First-principles data

crystal	space group	case	method	remark	result
amorphous phase of In-Ga-Zn-O with 2:1:3 cation stoichiometry	-	O atom (bonded to 3 In; 3.17 Å from the defect) at an O vacancy holding one H (charge +1; as H on metal; the missing O was bonded to 2 In and 2 Zn; nearest metals Zn at 2.0 Å, In at 2.1 Å, In at 2.4 Å, Zn at 2.5 Å and Zn at 3.5 Å)	LAK on r²SCAN geometries	such values missed their lab check; a learned potential made the glass	quadrupole coupling C_Q of ¹⁷O 4.76 MHz
3R-MoS2	R3m	interstitial Pd	r²SCAN+rVV10	-	Bader charge of the Pd atom (defect charge +1) 0.27 e; Bader charge of the Pd atom (defect charge 0) 0.20 e